Simulation summary

When tetragonal Ba₂TaSnO₆ (space group P4/mmm) is calculated with PBEsol, the density of states within about 0.2 eV of the Fermi level is 0.091 states/eV per atom.